Computed values

Crystal  Symmetry  Case  experimental value  Theory  Remark  Result
Li5Fe3Zr2Ti2O15  C2/c  -  -  r2SCAN meta-GGA  -  magnetization M 0.00 μB per atom
Tl2Sn2TaO5 (thallium tin tantalum oxide)  P1  -  -  r2SCAN meta-GGA  -  density 7.66 g/cc; E_hull (compound itself excluded from the hull) 133 meV/atom; cohesive energy (E_coh) 4.95 eV/atom; density of states at the Fermi level 0.07 per eV per atom
intermetallic V5Mn2Zn3  P4/nmm  -  -  r2SCAN meta-GGA  -  density 6.73 g/cc; E_hull (compound itself excluded from the hull) 93 meV/atom; cohesive energy (E_coh) 3.47 eV/atom; density of states at the Fermi level 0.65 per eV per atom
La4W3MoO14  C2/m  -  -  r2SCAN+U  -  enthalpy of formation -2.93 eV/atom
Na2C2  Immm  -  Na2C2 (I41/acd): density = 1.575 g/cm³ (288 K)  LAK  -  density 1.68 g/cc
GeS3  P2_1/c  -  GeS3 (amorphous): density = 2.5 g/cm³  r2SCAN+rVV10  -  density 2.67 g/cc; E_hull (compound itself excluded from the hull) 62 meV/atom; cohesive energy (E_coh) 3.56 eV/atom
MoSe4  P21  -  -  r2SCAN+rVV10  -  density 5.06 g/cc; E_hull (compound itself excluded from the hull) 45 meV/atom; cohesive energy (E_coh) 3.77 eV/atom
ordered PrB2O4I0.5Cl0.5  P1  -  -  HSE06 hybrid DFT  4f levels left out  computed band gap 3.67 eV
CoNiS3Se  P2_1  double counting: fixed, bands: r2scan, kelvin: 600  -  r2SCAN+DMFT at 600 K with a fixed double counting  -  DMFT magnetic-ion character of the band-edge states (lesser of the two edge values, 0 if there is no gap or a broad band defines it) 0.00 %
BGeO3  Cm  -  -  AFQMC on cohesion (with the RPA's size correction)  -  atomisation energy per atom calculated with AFQMC 5.68 eV/atom; ratio of the correlation contribution to the total cohesive energy 32 %
PbTcO3 (lead technetium oxide)  R-3c  -  -  r2SCAN meta-GGA  -  maximum local magnetic moment 1.53 Bohr magnetons; magnetic polarization J 0.00 T; min(E_non-FM) − EFM -315 meV per magnetic atom
PdTaBO6  C2/c  -  -  r2SCAN meta-GGA  -  enthalpy of formation -2.04 eV/atom
Li2Fe3O5  C2/m  -  -  a test of r2SCAN+U's magnetic order (no splitting calculated)  -  HSE06 mean altermagnetic band splitting 0.000 eV
NiTi2V2N3 (nickel titanium vanadium nitride)  Cmcm  -  -  r2SCAN meta-GGA  -  enthalpy of formation -1.32 eV/atom
TaFeSi (tantalum iron silicide)  Pnma  -  -  DFT (PBEsol)  -  density 11.24 g/cc; E_hull (compound itself excluded from the hull) -78 meV/atom; density of states at the Fermi level 0.78 per eV per atom
Ca3CuOsO6  R-3c  -  -  r2SCAN meta-GGA  -  atomic volume 12.3 Å³/atom
intermetallic V4Pd5Cu  P4/m  -  -  r2SCAN meta-GGA  -  density 9.27 g/cc; E_hull (compound itself excluded from the hull) 40 meV/atom; cohesive energy (E_coh) 4.52 eV/atom; density of states at the Fermi level 0.85 per eV per atom
PSbV  I4/mmm  -  -  r2SCAN+rVV10  -  atomic volume 19.3 Å³/atom
iron dioxide (FeO2)  Ima2  -  -  r2SCAN+U  -  modulus of rigidity 7 GPa; Young's modulus E 19 GPa
NbV2As3 (niobium vanadium arsenide)  P-6m2  -  -  r2SCAN meta-GGA  -  density 6.84 g/cc; cohesive energy (E_coh) 4.76 eV/atom; density of states at the Fermi level 0.315 per eV per atom
Mg2Al2Se5 (magnesium aluminum selenide)  P-3m1  -  -  HSE06 hybrid DFT  -  computed band gap 2.14 eV
MgV4O5 (magnesium vanadium oxide)  I4/m  -  -  HSE06 hybrid DFT  -  enthalpy of formation -2.54 eV/atom
MgCo3Zn2  P6/mmm  -  -  r2SCAN meta-GGA  -  enthalpy of formation 0.12 eV/atom
Ni3In  P63/mmc  -  -  DFT (PBEsol)  -  modulus of rigidity 63 GPa; Young's modulus E 169 GPa